Simulation summary

Task: estimate the r²SCAN+rVV10 result for a shorted capacitor of wurtzite Zn0.67Mg0.33O (0001) between B-ended TiB2(0001) electrodes (8 cation planes thick, ordered alloy with zigzag chains of the rarer cation, AlB2-type TiB2 strained to fit the film, abrupt single-domain model) (remark: not checked against measurements; the electrode is strained by up to 7.3%; an electrode reconstructed).
Answer: εzz at the film center (relative to bulk at the same in-plane lattice) 0.9 %

Q: What does r²SCAN+rVV10 give for (001)-oriented tetragonal P4mm BaTiO₃ sandwiched between a SrO-terminated SrRuO₃(001) bottom electrode and a SrO-terminated SrVO₃(001) top electrode, electrodes shorted (17 cation planes thick, ending in TiO2, cubic perovskite SrRuO3 and cubic perovskite SrVO3 strained to fit the film, abrupt single-domain model, polarized away from the top interface) (remark: not checked against measurements)?
A: The εzz at the film center (relative to bulk at the same in-plane lattice) is -0.4 % and the average out-of-plane polar off-centering of cations relative to anions in the bulk is 0.14 Å.